Calculated properties

[PBEsol on HSE06 geometries] m-ZrO2, S_O, charge +1, spin 1/2, on the O site with 3 Zr at a mean 2.09 Å, about C1 symmetry, nucleus: O with 3 Zr at 2.07 to 2.25 Å and 1 S at 2.34 Å, 2.34 Å from the atom with the most spin (remark: this charge is never the stable one): isotropic hyperfine interaction with the oxygen-17 nucleus = -36.3 MHz, A_dip(¹⁷O) (A∥ = A_iso + 2A_dip) = -40.1 MHz, ¹⁷O quadrupole coupling constant = -2.98 MHz, atomic spin population (Voronoi partitioning) = 0.255 electrons